Calculated properties

[RPBE on r2SCAN geometries] NiSi (nickel silicide) (space group Pnma), Ru impurity, rich limits set by the pure elements or spontaneous vacancies, ignoring other compounds (remark: not checked against measurements): activation energy for interstitial diffusion at equilibrium under Ni-rich conditions, referenced to the most stable site = 3.39 eV, activation energy for interstitial diffusion at equilibrium under Si-rich conditions, referenced to the most stable site = 4.31 eV
[r2SCAN+rVV10] hexafluorobutadiene adsorbed on bare amorphous InGaZnO4, coverage 0.86 per nm², intact (remark: not checked against measurements; one small patch, and a learned potential made the glass; a bond of the surface opens): adsorption energy (negative if bound) = -3.27 eV
[harmonic transition-state theory on r2SCAN+rVV10//rev-vdW-DF2] *CH2N → *HCN + *H on Mo3Si(110) (Si-terminated) (remark: the same calculation in rev-vdW-DF2 missed its lab check on barriers): log10(k1/s⁻¹), forward step, T = 200 °C = 2.2, log10(k1/s⁻¹), forward step, T = 300 °C = 4.1, log10(k1/s⁻¹), forward step, T = 400 °C = 5.5, log10 of the site-normalized backward rate constant in s⁻¹ at unit coverages, 300 °C = 8.5
[r²SCAN] Ir self-diffusion along the Σ3 (111)[1-10] symmetric tilt grain boundary in fcc Ir (remark: this method missed its lab check): Q ∥ [1-10] (incl. any defect formation) = 3.60 eV, Q ∥ [11-2] (incl. any defect formation) = 3.60 eV, activation energy in the easiest direction minus the bulk value = -0.72 eV